First-principles data

formula  symmetry  method  absorption of a small sphere in water (400 to 700 nm) [μm²/μm³]  absorption of a small sphere in water (700 to 1350 nm) [μm²/μm³]
CaFe6Ge6  P6/mmm  r²SCAN  12  4.5